Simulation summary

Cs2NaTiF6 in Fm-3m, (110) surface, 12.3 Å film | HSE06 | theoretical VBM–CBM gap: 2.73 eV